Computed values

sinoite (disilicon dinitride oxide), nearest-neighbor Vac(N)–O(N) pair, charge +1, spin 1/2, about C1 symmetry, nucleus: O with 2 Si at 1.70 to 1.71 Å, part of the defect, 4.61 Å from the atom with the most spin | HSE06 (remark: this charge is never the stable one) | isotropic ¹⁷O hyperfine coupling a: -31.7 MHz | axial ¹⁷O hyperfine coupling b (A∥ = a + 2b): -3.61 MHz | quadrupole coupling eQVzz/h of ¹⁷O: 5.73 MHz | field-gradient asymmetry η: 0.32 | net spin on the atom (in its Voronoi cell): 0.030 electrons | net s spin on the atom (in its PAW sphere): 0.004 electrons
monoclinic ZrO2 (P21/c), interstitial N, charge 0, spin 1/2, about C1 symmetry, nucleus: O with 3 Zr at 2.05 to 2.13 Å, 3.68 Å from the atom with the most spin | PBEsol on HSE06 geometries (remark: this charge is never the stable one) | isotropic ¹⁷O hyperfine coupling a: -2.42 MHz | axial ¹⁷O hyperfine coupling b (A∥ = a + 2b): -2.12 MHz | quadrupole coupling eQVzz/h of ¹⁷O: -0.74 MHz | net spin on the atom (in its Voronoi cell): 0.013 electrons
baddeleyite-type hafnium(IV) oxide, Co(Hf), charge -1, spin 2, about C1 symmetry, nucleus: O with 1 Co at 1.92 Å and 2 Hf at 2.04 to 2.12 Å, 1.92 Å from the atom with the most spin | r2SCAN on HSE06 geometries (remark: in a test radical the isotropic part was over 25% off the all-electron value) | isotropic ¹⁷O hyperfine coupling a: -21.6 MHz | axial ¹⁷O hyperfine coupling b (A∥ = a + 2b): -4.48 MHz
α-quartz SiO2 (P3221), Sn on Si's site next to a vacancy of O, charge -1, spin 1/2, about C1 symmetry, nucleus: O with 2 Si at 1.61 to 1.63 Å, 3.76 Å from the atom with the most spin | HSE06 | isotropic ¹⁷O hyperfine coupling a: -54.6 MHz | axial ¹⁷O hyperfine coupling b (A∥ = a + 2b): -8.69 MHz | quadrupole coupling eQVzz/h of ¹⁷O: -4.76 MHz | field-gradient asymmetry η: 0.38 | net spin on the atom (in its Voronoi cell): 0.056 electrons | net s spin on the atom (in its PAW sphere): 0.006 electrons